Calculated properties

Task: estimate the PET-OMat-S (machine-learned potential) result for Fe<sub>5</sub>NiGa<sub>2</sub> in No. 139.
Answer: shear modulus (Hill average) 59.09 GPa, Young's modulus (Hill average) 154.8 GPa, highest zone-centre vibration of the computed cell 293.2 cm⁻¹, Poisson's ratio (Hill average) 0.310, longitudinal speed of sound in a polycrystal 5.116 km/s and transverse speed of sound in a polycrystal 2.683 km/s

Task: estimate the PET-OMAD-S (machine-learned potential) result for Cu<sub>5</sub>Ag in No. 187.
Answer: shear modulus (Hill average) 47.71 GPa, Young's modulus (Hill average) 129.1 GPa, elastic constant C11 218.3 GPa, elastic constant C12 133.9 GPa, elastic constant C13 92.24 GPa and elastic constant C33 243.4 GPa

Task: estimate the PBEsol result for Ga<sub>5</sub>As<sub>4</sub>Sb in No. 44.
Answer: shear modulus (Hill average) 39.94 GPa, Young's modulus (Hill average) 99.28 GPa, Poisson's ratio (Hill average) 0.243, Vickers hardness (empirical estimate) 6.030 GPa, longitudinal speed of sound in a polycrystal 4.675 km/s and transverse speed of sound in a polycrystal 2.724 km/s

Q: What does PET-OMat-S+D3(BJ) (machine-learned potential) give for MgHgZn<sub>2</sub>Te<sub>4</sub> in No. 121?
A: The shear modulus (Hill average) is 16.73 GPa, the Young's modulus (Hill average) is 44.41 GPa, the elastic constant C11 is 54.62 GPa, the elastic constant C12 is 36.00 GPa, the elastic constant C13 is 36.22 GPa and the elastic constant C33 is 59.78 GPa.

Q: What does PET-OMAD-S (machine-learned potential) give for Ge2P3N in P21?
A: The shear modulus (Hill average) is 40.18 GPa, the Young's modulus (Hill average) is 100.2 GPa, the highest zone-centre vibration of the computed cell is 786.1 cm⁻¹, the Poisson's ratio (Hill average) is 0.247, the longitudinal speed of sound in a polycrystal is 5.261 km/s and the transverse speed of sound in a polycrystal is 3.048 km/s.

Q: What does PET-MAD-S 1.6 (machine-learned potential) give for Cs2LiRhF6 in P-3m1?
A: The shear modulus (Hill average) is 12.17 GPa, the Young's modulus (Hill average) is 31.73 GPa, the elastic constant C11 is 47.09 GPa, the elastic constant C12 is 19.32 GPa, the elastic constant C13 is 10.38 GPa and the elastic constant C33 is 69.99 GPa.

Task: estimate the SevenNet-0 (machine-learned potential) result for Sr<sub>2</sub>LaTaO<sub>6</sub> in No. 148.
Answer: shear modulus (Hill average) 44.50 GPa, Young's modulus (Hill average) 117.8 GPa, elastic constant C11 201.2 GPa, elastic constant C12 98.50 GPa, elastic constant C13 62.98 GPa and elastic constant C33 165.1 GPa

Task: estimate the PET-OMat-S (machine-learned potential) result for NbPd<sub>5</sub>Zn in No. 123.
Answer: shear modulus (Hill average) 58.17 GPa, Young's modulus (Hill average) 153.8 GPa, elastic constant C11 228.7 GPa, elastic constant C12 109.9 GPa, elastic constant C13 118.6 GPa and elastic constant C33 160.9 GPa

Task: estimate the PET-OMat-S (machine-learned potential) result for SrLaPt<sub>2</sub>As<sub>2</sub> in No. 164.
Answer: shear modulus (Hill average) 31.62 GPa, Young's modulus (Hill average) 84.11 GPa, elastic constant C11 159.9 GPa, elastic constant C12 102.8 GPa, elastic constant C13 37.79 GPa and elastic constant C33 108.2 GPa

Task: estimate the MACE-MPA-0 (machine-learned potential) result for YScGa in P4/nmm.
Answer: shear modulus (Hill average) 30.43 GPa, Young's modulus (Hill average) 77.42 GPa, elastic constant C11 83.38 GPa, elastic constant C12 45.33 GPa, elastic constant C13 42.49 GPa and elastic constant C33 82.15 GPa

Experiment gives Si (Fd-3m) at ambient pressure a shear modulus of 65.97 GPa (298 K, quasi-isotropic) and a Poisson's ratio of 0.22 (298 K). Experiment gives Si (phase not stated) a Young's modulus of 164 GPa (polycrystal, indentation modulus, as-grown fluidized-bed granules, nanoindentation).
Q: What does PBEsol give for Si in Ia-3 (at 8 GPa)?
A: The shear modulus (Hill average) is 62.32 GPa, the Young's modulus (Hill average) is 160.2 GPa, the elastic constant C11 is 215.8 GPa, the elastic constant C12 is 78.36 GPa, the elastic constant C44 is 58.39 GPa and the Poisson's ratio (Hill average) is 0.285.

Q: What does PET-OMat-S (machine-learned potential) give for ZrRhCuSi<sub>2</sub> in No. 119?
A: The shear modulus (Hill average) is 61.95 GPa, the Young's modulus (Hill average) is 164.9 GPa, the elastic constant C11 is 206.7 GPa, the elastic constant C12 is 130.0 GPa, the elastic constant C13 is 134.6 GPa and the elastic constant C33 is 269.7 GPa.

Q: What does MACE-MPA-0 (machine-learned potential) give for Ba<sub>2</sub>SrO<sub>3</sub> in No. 63?
A: The shear modulus (Hill average) is 30.71 GPa, the Young's modulus (Hill average) is 79.99 GPa, the highest zone-centre vibration of the computed cell is 396.4 cm⁻¹, the energy of mixing from BaO and SrO in the P63/mmc structure is 16.53 meV/atom, the Poisson's ratio (Hill average) is 0.302 and the longitudinal speed of sound in a polycrystal is 4.406 km/s.

Task: estimate the PBEsol result for RhIn<sub>2</sub> in No. 140.
Answer: shear modulus (Hill average) 42.25 GPa, Young's modulus (Hill average) 110.2 GPa, elastic constant C11 137.7 GPa, elastic constant C12 97.34 GPa, elastic constant C13 54.51 GPa and elastic constant C33 156.3 GPa

Task: estimate the SevenNet-l3i5 (machine-learned potential) result for KRbMgZn<sub>2</sub>Se<sub>4</sub> in No. 8.
Answer: shear modulus (Hill average) 12.30 GPa, Young's modulus (Hill average) 31.79 GPa, highest zone-centre vibration of the computed cell 245.6 cm⁻¹, energy of mixing from Rb2MgZn2Se4 and K2MgZn2Se4 in the C2/m structure 1.323 meV/atom, Poisson's ratio (Hill average) 0.292 and longitudinal speed of sound in a polycrystal 3.201 km/s

Task: estimate the EAM (force field) result for WPt<sub>4</sub>Al<sub>3</sub> in No. 123 (remark: doubtful: it relaxed to a cell whose proportions differ from the given one's by over 8%).
Answer: shear modulus (Hill average) 48.09 GPa, Young's modulus (Hill average) 132.6 GPa, elastic constant C11 269.4 GPa, elastic constant C12 130.8 GPa, elastic constant C13 158.2 GPa and elastic constant C33 206.8 GPa

Q: What does PET-OMat-S (machine-learned potential) give for HfNb in P21/m?
A: The shear modulus (Hill average) is 28.08 GPa, the Young's modulus (Hill average) is 77.99 GPa, the Poisson's ratio (Hill average) is 0.389, the longitudinal speed of sound in a polycrystal is 3.720 km/s, the transverse speed of sound in a polycrystal is 1.588 km/s and the elastic Debye temperature is 196.1 K.

Task: estimate the GFN1-xTB (tight binding) result for Al<sub>6</sub>P<sub>5</sub>As in No. 156.
Answer: shear modulus (Hill average) 36.04 GPa, Young's modulus (Hill average) 92.11 GPa, elastic constant C11 125.0 GPa, elastic constant C12 45.22 GPa, elastic constant C13 37.13 GPa and elastic constant C33 133.1 GPa

Q: What does PET-OMAD-S (machine-learned potential) give for InGa3AsN3 in Pm?
A: The shear modulus (Hill average) is 52.14 GPa, the Young's modulus (Hill average) is 136.8 GPa, the highest zone-centre vibration of the computed cell is 598.7 cm⁻¹, the energy of mixing from InGa3As4 and InGa3N4 in the Pm structure is 144.4 meV/atom, the Poisson's ratio (Hill average) is 0.312 and the Vickers hardness (empirical estimate) is 7.873 GPa.

Q: What does HSE06 give for Y<sub>2</sub>Si<sub>3</sub>Al<sub>3</sub> in No. 47?
A: The shear modulus (Hill average) is 43.77 GPa, the Young's modulus (Hill average) is 111.5 GPa, the Poisson's ratio (Hill average) is 0.274, the longitudinal speed of sound in a polycrystal is 6.019 km/s, the transverse speed of sound in a polycrystal is 3.359 km/s and the elastic Debye temperature is 422.1 K.

Q: What does PBEsol give for Ba2CdSeO6 in Fm-3m?
A: The shear modulus (Hill average) is 62.76 GPa, the Young's modulus (Hill average) is 161.8 GPa, the elastic constant C11 is 215.6 GPa, the elastic constant C12 is 84.38 GPa, the elastic constant C44 is 60.94 GPa and the Poisson's ratio (Hill average) is 0.289.

Q: What does PBEsol give for B4P2AsSb in P3m1?
A: The shear modulus (Hill average) is 126.0 GPa, the Young's modulus (Hill average) is 291.4 GPa, the elastic constant C11 is 326.2 GPa, the elastic constant C12 is 57.55 GPa and the elastic constant C13 is 29.36 GPa.

Q: What does EAM (force field) give for MgZr<sub>4</sub>Cu in No. 123?
A: The shear modulus (Hill average) is 32.82 GPa, the Young's modulus (Hill average) is 88.49 GPa, the elastic constant C11 is 132.6 GPa, the elastic constant C12 is 66.54 GPa, the elastic constant C13 is 90.90 GPa and the elastic constant C33 is 112.4 GPa.

Q: What does PET-OMat-S (machine-learned potential) give for Fe<sub>2</sub>Zn<sub>2</sub>Ge in No. 164?
A: The shear modulus (Hill average) is 35.06 GPa, the Young's modulus (Hill average) is 94.57 GPa, the elastic constant C11 is 179.0 GPa, the elastic constant C12 is 110.0 GPa, the elastic constant C13 is 44.18 GPa and the elastic constant C33 is 189.2 GPa.